First-principles data

InAlAsSb in R3m, neutral missing indium atom (VIn), 28-atom simulation cell, with respect to the elemental phases | SevenNet-l3i5+D3(BJ) (machine-learned potential) | defect formation energy: 1.64 eV
PdPTe in Cm, neutral tellurium antisite on the palladium site (TePd), 24-atom simulation cell, with respect to the elemental phases | SevenNet-0 (machine-learned potential) | defect formation energy: 1.47 eV
GaBP₂ in P3m1, neutral boron antisite on the gallium site (BGa), 36-atom simulation cell, with respect to the elemental phases | PBE (remark: doubtful: it includes the strain energy of another functional's geometry) | defect formation energy: -0.97 eV
ordered Ge₀.₁Si₀.₉ in R3m, neutral missing silicon atom (VSi) (site 4 of 9), supercell size: 30 atoms, chemical potential limit: Si-rich | PBE (remark: doubtful: it includes the strain energy of another functional's geometry) | defect formation energy: 3.19 eV
CdHg₃Zn₂Te₆ in P1, neutral mercury antisite on the zinc site (HgZn) (site 2 of 2), 24-atom simulation cell, with respect to the elemental phases | PBEsol | defect formation energy: 0.48 eV
TiSi in Cmmm, neutral Ti vacancy, 32-atom cell, Si-rich | PBEsol | defect formation energy: 0.43 eV
SrAgNiAs₂ in I-4m2, neutral missing arsenic atom (VAs), biaxially strained by +2% in the (001) plane, supercell of 25 atoms, pure-element chemical potentials | PET-OMat-S (machine-learned potential) | defect formation energy: 0.31 eV
ordered Sn₀.₁₂₅Ge₀.₇₅Si₀.₁₂₅ in P3m1, neutral germanium antisite on the tin site (GeSn), 32-atom simulation cell, with respect to the elemental phases | LDA | defect formation energy: -0.21 eV
LiGe₂N₃ in Cmc2₁, neutral lithium self-interstitial (Liᵢ), 36-atom simulation cell, with respect to the elemental phases | r2SCAN | defect formation energy: 2.35 eV
K₂BaSi₄ in Ima2, neutral missing barium atom (VBa) (16-fold site), 28-atom simulation cell, with respect to the elemental phases | PBE+D3 (remark: doubtful: it includes the strain energy of another functional's geometry) | defect formation energy: 2.94 eV
L11 PtAg, neutral platinum antisite on the silver site (PtAg), supercell size: 32 atoms, chemical potential limit: Pt-rich | PBEsol (remark: doubtful) | defect formation energy: 0.20 eV
half-Heusler LiMgAs, neutral missing magnesium atom (VMg), 48-atom simulation cell, with respect to the elemental phases | vdW-DF2 (remark: doubtful: it includes the strain energy of another functional's geometry) | defect formation energy: 2.88 eV